Computed values

Within PBEsol+DMFT, neutral germanium on the aluminum site (GeAl) in Co₂AlGe (Fm-3m, #225) (calculated in a cell of 32 atoms) is found to have a largest long-lived d-shell local moment in the paramagnetic state of 0.340 Bohr magnetons and a largest instantaneous d-shell magnetic moment of 1.349 Bohr magnetons.
Pt₂In₃ (P-3m1, #164) was studied in HSE12, where its DOS near E_F (about ±0.4 eV) equals 0.179 states/eV per atom.
Within HSEsol, a (11-20)-oriented KLi₂AsBr₆ surface (R-3, #148) (film 10.0 angstroms in thickness) is found to have an EA of 3.89 eV.
Within r2SCAN+SOC, a (100)-oriented Pd₅In₂Ge surface (Pbam, #55) (film 11.2 angstroms in thickness) is found to have a DOS near E_F (about ±0.2 eV) of 0.354 states/eV per atom.